With HISS, we obtain for interstitial oxygen near the interface between amorphous HfO2 and the underlying amorphous SiO2 (1.3 Å into the amorphous HfO2 from interface 1, bonded to 3 Hf at charge +1, bonded to 1 Hf + 1 Si at charge -2) (remark: one site in one model; includes a wider rearrangement of the stack; the defect moves or rebonds away from this site; not converged with the cell's size; its depth differs with its charge; the same calculation in HSE06 missed its lab check) a (0/-2) charge transition level above the a-HfO2 VBM of 2.07 eV.